First-principles data

Task: estimate the DFT (LDA) result for ZrSnTe4 [P2/m, no. 10] (uniaxial [001] strain of +3%).
Answer: DOS within ~0.2 eV of E_F 0.491 states/eV per atom

Q: What does DFT (LDA) give for Co3Ni3Cd2N2 [Pmmm, no. 47]?
A: The DOS within ~0.2 eV of E_F is 0.921 states/eV per atom, the spin polarization ratio near the Fermi energy is -6.13 % and the largest on-site spin moment is 0.712 μ_B.

Task: estimate the PBE+U result for La2MnHfO6 [P4/mmm, no. 123] (1.5 GPa).
Answer: DOS within ~0.2 eV of E_F 0.299 states/eV per atom, spin polarization ratio near the Fermi energy 21.49 % and largest on-site spin moment 4.251 μ_B

Q: What does WC give for TiNi2AuZn2 [P4mm] (-2.4% biaxial strain in the (100) plane)?
A: The DOS within ~0.2 eV of E_F is 0.707 states/eV per atom.

Task: estimate the PBEsol+SOC result for CsCl-type ThBi.
Answer: DOS within ~0.2 eV of E_F 1.136 states/eV per atom and average electron speed at the Fermi level 3.369 10⁵ m/s

Q: What does PW91 give for PbSiBi2 [R3m, no. 160]?
A: The DOS within ~0.2 eV of E_F is 0.416 states/eV per atom and the average electron speed at the Fermi level is 5.889 10⁵ m/s.

Q: What does DFT-PBE give for V2MnFe [P4/mmm, no. 123]?
A: The DOS within ~0.2 eV of E_F is 0.898 states/eV per atom, the average electron speed at the Fermi level is 2.529 10⁵ m/s, the spin polarization ratio near the Fermi energy is 48.32 % and the largest on-site spin moment is 0.897 μ_B.

Q: What does DFT (LDA) give for Ti3InN4 [Pm-3m] (on the lattice of Hf3InN4)?
A: The DOS within ~0.2 eV of E_F is 0.639 states/eV per atom and the largest on-site spin moment is 0.000 μ_B.